OH⁻-induced rupture of the Si–Si bond in the model SiGe cluster SiF$_3$-Si(SiH$_3$)$_2$GeH$_3$ in water, 3 additional explicit H₂O, etchant at 1 mol L⁻¹, associative reaction path by r2SCAN-D4/SMD//B3LYP-D4 (remark: this method missed its lab check) => ΔG for forming the first intermediate, an adduct, from the separate reactants at 25 °C -68.0 kJ/mol, Gibbs free energy of TS2 (Si–O bond formation) relative to the separated reactants at 25 °C -31.6 kJ/mol, relative Gibbs energy of the adduct INT2 (25 °C, separated reactants as zero) -37.7 kJ/mol, ΔG of the third saddle point relative to separated reactants, breaking of the Si-Si bond, 25 °C -18.9 kJ/mol, free energy of the third intermediate, with the bond cleaved and a new group attached to the centre, with respect to the isolated reactants at 25 °C -52.5 kJ/mol, TS4 Gibbs energy ΔG referenced to the separate reactants at 25 °C (transfer of hydrogen) -50.9 kJ/mol
the aqueous cleavage of the Ga-As bond of Ga(OH)2(H2O)-AsH2 (a cluster model of GaAs) by H2SO4, 3 further explicit waters, etchant at 1 mol/L, its parts already together, a path on which the metal first binds the new group by LC-ωPBE-D3(BJ)/SMD//B3LYP-D4 (remark: this method missed its lab check; includes the metal's uptake of water; the metal may hold too few waters) => relative Gibbs free energy of INT1 vs. separated reactants (bond intact, no new non-water group on the metal, 25 °C) -24.9 kJ/mol
HF attack on a GeF$_3$-OSiH$_3$ cluster representing oxidized SiGe with Ge–O bond rupture in aqueous medium, 3 additional explicit H₂O, etchant at 1 mol L⁻¹, associative reaction path by ωB97M-V/C-PCM//B3LYP-D4 (remark: this method missed its lab check) => ΔG for forming the first intermediate, an adduct, from the separate reactants at 25 °C -13.9 kJ/mol, Gibbs energy change from the separated reactants to transition state 2 (formation of the Ge–O bond accompanied by hydrogen transfer) at 25 °C -10.3 kJ/mol
Si–Si bond breaking by F⁻ attack on SiF$_3$-SiH$_2$SiH$_3$ in water (cluster model for Si), 3 additional explicit H₂O, etchant at 1 mol L⁻¹, associative reaction path by LC-ωPBE-D3(BJ)/SMD//B3LYP-D4 (remark: this method missed its lab check) => ΔG for forming the first intermediate, an adduct, from the separate reactants at 25 °C -21.6 kJ/mol, Gibbs free energy of TS2 (Si–O bond formation) relative to the separated reactants at 25 °C 4.8 kJ/mol, relative Gibbs energy of the adduct INT2 (25 °C, separated reactants as zero) -4.5 kJ/mol, ΔG of the third saddle point relative to separated reactants, breaking of the Si-Si bond, 25 °C 66.5 kJ/mol, free energy of the third intermediate, with the bond cleaved and a new group attached to the centre, with respect to the isolated reactants at 25 °C 41.9 kJ/mol, Gibbs free energy of the fourth transition state (2 H transfers) relative to the separated reactants at 25 °C 40.4 kJ/mol
the aqueous cleavage of the Si-C bond of SiF3-CF3 (a cluster model of a low-k film, as made or after a plasma) by F⁻, 3 further explicit waters, etchant at 1 mol/L, associative path by ωB97M-V/SMD//B3LYP-D4 (remark: this method missed its lab check) => ΔG for forming the first intermediate, an adduct, from the separate reactants at 25 °C -86.6 kJ/mol, Gibbs free energy of TS2 (Si–O bond formation) relative to the separated reactants at 25 °C -74.7 kJ/mol, relative Gibbs energy of the adduct INT2 (25 °C, separated reactants as zero) -101.8 kJ/mol, free-energy level of the third transition state relative to the separated reactants, Si-C bond scission with H transfer, 25 °C 15.3 kJ/mol, ΔG of the product complex vs. separated reactants (25 °C) -181.4 kJ/mol
acid hydrolysis of the Si–N bond in the silicon nitride cluster model Si(NH$_2$)$_3$-NH$_2$ by H$_3$O⁺ in aqueous solution, 4 additional explicit H₂O, etchant at 1 mol L⁻¹, associative reaction path by r2SCAN-D4/SMD//B3LYP-D4 (remark: this method missed its lab check; a structure keeps a stray imaginary mode) => ΔG for forming the first intermediate, an adduct, from the separate reactants at 25 °C -36.4 kJ/mol